Computed values

Q: What does r2SCAN+rVV10 give for an O atom (bonded to C and Hf, and to Hf of the surface) of intact adsorbed Hf(MeCp)2Me(OMe) on HfO<sub>2</sub>(-111) (monoclinic, hydroxylated, 2.3 terminal OH nm⁻² + 2.3 bridging OH nm⁻²) (adsorbed at a surface density of 0.76 × 10¹⁴ per cm²)?
A: The bond distance R(O–C) is 1.42 angstrom, the bond distance R(O–Hf) is 2.21 angstrom, the O(adsorbate)-Hf(surface) bond distance is 2.14 angstrom and the vertical distance above the highest heavy atom of the adsorbate-free surface is 0.6 angstrom.